Crystal  Symmetry  Case  Method  Remark  Result
epsilon-iron  -  ε$_{biax}$ = +0.5% in the (0001) plane  PBEsol  -  lowest zone-centre optic mode frequency (negative when imaginary) 245.4 cm-1
Cd2AsCl  R3m  +0.8% biaxial strain in the (0001) plane  PBEsol  -  calculated bandgap 0.0 eV
rhombohedral In1 N4 Y3  R$\bar{3}$m, No. 166  under uniaxial strain of -1.6% in the [0001] direction  SevenNet-l3i5 (machine-learned potential)  -  strain energy 2.783 meV per atom; applied uniaxial stress (σ > 0 for tension) -3.879 GPa
rhombohedral In1 S6 Sb3  R3m, No. 160  -  PET-MAD-S 1.6 (machine-learned potential)  doubtful: it includes the strain energy of another functional's geometry  ΔH$_f$ -0.4 eV atom⁻¹